According to ωB97M-V/C-PCM//B3LYP-D4, the aqueous cleavage of the Si-Ge bond of SiH-Ge at a corner of a ten-atom cage cut from silicon and capped with H, as on a (111) face, with Si elsewhere (a cluster model of SiGe) by F⁻ (3 further explicit waters, etchant at 1 mol/L, associative path) (remark: this method missed its lab check; the change with temperature is unreliable; ωB97M-V's barriers for Ge and SiGe are far above those from measured etch rates) has a log10 of the reaction rate per bond in 1/s from the Eyring equation at 80 °C with 1 M etchant of -1.6.

According to LC-ωPBE-D3(BJ)/SMD//B3LYP-D4, Si-Si scission by HF2⁻(aq) (Si model cluster: Si(OH)3-SiH2F) (3 extra explicit H2O, [etchant] = 1 M, associative pathway) (remark: this method missed its lab check; the change with temperature is unreliable) has a log10 of the reaction rate per bond in 1/s from the Eyring equation at 80 °C with 1 M etchant of -0.7.

At the r2SCAN-D4/SMD//B3LYP-D4 level, HBr-induced splitting of AlCl2(H2O)-PH2 (AlP model cluster) at its Al–P bond under aqueous conditions (pathway with the new ligand coordinating to the metal first, 3 additional explicit waters, preformed etchant complex at 1 mol/L) (remark: this method missed its lab check; the change with temperature is unreliable; the metal has fewer neighbors than in many solids, so may react far more easily than its film; the metal may hold too few waters; ωB97M-V's barriers on metals are below measured ones) shows a log10 of the pseudo-first-order Eyring rate constant per bond in s⁻¹ at 80 °C and 1 mol/L preassociated etchant of 5.8.

At the ωB97M-V/C-PCM//B3LYP-D4 level, the wet-etch step in which aqueous OH⁻ with N(CH3)4⁺ cleaves the Ge-Ge bond of Ge(GeH3)2(OH)-GeH3 (cluster model of Ge) (3 more waters included explicitly, 1 mol dm⁻³ etchant with its components already associated, proceeds directly with no adduct) (remark: this method missed its lab check; the change with temperature is unreliable; ωB97M-V's barriers for Ge and SiGe are far above those from measured etch rates) shows a log10 of the pseudo-first-order Eyring rate constant per bond in s⁻¹ at 80 °C and 1 mol/L preassociated etchant of 0.0.

According to LC-ωPBE-D3(BJ)/SMD//B3LYP-D4, the aqueous oxidation of the Si-H bond of SiH3-H by H2SO5 (3 further explicit waters, etchant at 1 mol/L, its parts already together, one-step oxidation) (remark: this method missed its lab check; the change with temperature is unreliable; B3LYP-D4 and ωB97M-V disagree, so the saddle may be misplaced) has a log10 of the pseudo-first-order Eyring rate constant per bond in s⁻¹ at 80 °C and 1 mol/L preassociated etchant of -14.0 and a log10 of the pseudo-first-order Eyring rate constant per bond in s⁻¹ at 130 °C and 1 mol/L preassociated etchant of -11.5.

According to DLPNO-CCSD(T)/CBS//B3LYP-D4 plus ωB97M-V/SMD solvation, the aqueous cleavage of the Si-N bond of Si(OH)3-NHSiH3 (a cluster model of silicon nitride) by HF (no further explicit waters, etchant at 1 mol/L, associative path) (remark: this method missed its lab check; the change with temperature is unreliable; ωB97M-V's Si-N barriers are far below those from measured etch rates) has a log10 of the reaction rate per bond in 1/s from the Eyring equation at 80 °C with 1 M etchant of 3.0.

At the PBE0-D3(BJ)/SMD//B3LYP-D4 level, the aqueous cleavage of the In-N bond of In(OH)F(H2O)-NHIn(OH)2(H2O) (a cluster model of InN) by H2O2 (keeping its O-O bond) (3 further explicit waters, etchant at 1 mol/L, a path on which the metal first binds the new group) (remark: this method missed its lab check; the change with temperature is unreliable; the metal has fewer neighbors than in many solids, so may react far more easily than its film; the metal may hold too few waters; ωB97M-V's barriers on metals are below measured ones; forms with a further bridge, which can be much lower, were left out) shows a log10 of the reaction rate per bond in 1/s from the Eyring equation at 80 °C with 1 M etchant of 3.6.

At the LC-ωPBE-D3(BJ)/SMD//B3LYP-D4 level, the silicon nitride wet-etch step in which aqueous F⁻ with NH4⁺ breaks the Si-N bond of the model cluster Si(NH2)(OH)2-N(SiH3)2 (3 additional explicit water molecules, 1 M preassociated etchant, associative pathway) (remark: this method missed its lab check; the change with temperature is unreliable; ωB97M-V's Si-N barriers are far below those from measured etch rates) shows a log10 of the pseudo-first-order Eyring rate constant per bond in s⁻¹ at 80 °C and 1 mol/L preassociated etchant of 3.9.

At the LC-ωPBE-D3(BJ)/SMD//B3LYP-D4 level, Si-Si scission by OH⁻(aq) (Si model cluster: SiF3-SiH(SiH3)2) (3 extra explicit H2O, [etchant] = 1 M, associative pathway) (remark: this method missed its lab check; the change with temperature is unreliable) shows a log10 of the reaction rate per bond in 1/s from the Eyring equation at 80 °C with 1 M etchant of 2.2.

At the r2SCAN-D4/SMD//B3LYP-D4 level, the breaking of the Si-N bond by OH⁻(aq) in SiN_x modeled as the cluster Si(OH)3-NH2 (2 extra explicit H2O, [etchant] = 1 M, associative pathway) (remark: this method missed its lab check; the change with temperature is unreliable; ωB97M-V's Si-N barriers are far below those from measured etch rates) shows a log10 of the reaction rate per bond in 1/s from the Eyring equation at 80 °C with 1 M etchant of 6.0.

According to r2SCAN-D4/SMD//B3LYP-D4, Nb–N bond breaking by OH⁻(aq) in the NbO(OH)2-NHNbO(OH)2 cluster model of an oxidized Nb nitride surface (hydrolysis reaction, 3 additional explicit waters, etchant concentration 1 mol/L) (remark: this method missed its lab check; the change with temperature is unreliable; the metal has fewer neighbors than in many solids, so may react far more easily than its film; the metal may hold too few waters; ωB97M-V's barriers on metals are below measured ones; forms with a further bridge, which can be much lower, were left out) has a log10 of the reaction rate per bond in 1/s from the Eyring equation at 80 °C with 1 M etchant of 9.2.

According to PBE0-D3(BJ)/SMD//B3LYP-D4, aqueous OH⁻ attack breaking the Ge-O bond of Ge(SiH3)3-OH (SiGe cluster model) (3 extra explicit H2O, [etchant] = 1 M, associative pathway) (remark: this method missed its lab check; the change with temperature is unreliable) has a log10 of the reaction rate per bond in 1/s from the Eyring equation at 80 °C with 1 M etchant of 6.4.

According to LC-ωPBE-D3(BJ)/SMD//B3LYP-D4, Hf-O bond breaking in the cluster Hf(OH)3-OTi(OH)3, modelling doped or mixed HfO2, by HF together with H3O⁺ in aqueous solution (pathway with the new ligand coordinating to the metal first, 3 additional explicit waters, preformed etchant complex at 1 mol/L) (remark: this method missed its lab check; the change with temperature is unreliable; the metal has fewer neighbors than in many solids, so may react far more easily than its film; the metal may hold too few waters; ωB97M-V's barriers on metals are below measured ones; forms with a further bridge, which can be much lower, were left out) has a log10 of the pseudo-first-order Eyring rate constant per bond in s⁻¹ at 80 °C and 1 mol/L preassociated etchant of 1.9.

According to ωB97M-V/C-PCM//B3LYP-D4, HF-induced Si–Si bond scission in the silicon model cluster SiF3–SiH(SiH3)2 in the aqueous phase (3 extra explicit H2O, [etchant] = 1 M, associative pathway) (remark: this method missed its lab check; the change with temperature is unreliable; B3LYP-D4 and ωB97M-V disagree, so the saddle may be misplaced; a lower path may exist) has a log10 of the reaction rate per bond in 1/s from the Eyring equation at 80 °C with 1 M etchant of -2.6.

At the ωB97M-V/C-PCM//B3LYP-D4 level, the aqueous-phase reaction of H2O with Ge(GeH3)(OH)2-GeH3 (Ge cluster model) that breaks the Ge-Ge bond (1 extra explicit H2O, pure water with no added etchant, direct, adduct-free) (remark: this method missed its lab check; the change with temperature is unreliable; ωB97M-V's barriers for Ge and SiGe are far above those from measured etch rates) shows a log10(k_Eyring/s⁻¹) per bond at 80 °C in pure water of -10.9 and a log10(k_Eyring/s⁻¹) per bond at 160 °C in pure water of -7.8.

According to r2SCAN-D4/SMD//B3LYP-D4, the aqueous cleavage of the Al-N bond of AlCl2(H2O)-NHAl(OH)2(H2O) (a cluster model of AlN) by HF2⁻ (3 further explicit waters, etchant at 1 mol/L, a path on which the metal first binds the new group) (remark: this method missed its lab check; the change with temperature is unreliable; the metal has fewer neighbors than in many solids, so may react far more easily than its film; the metal may hold too few waters; ωB97M-V's barriers on metals are below measured ones; forms with a further bridge, which can be much lower, were left out) has a log10 of the reaction rate per bond in 1/s from the Eyring equation at 80 °C with 1 M etchant of 5.6.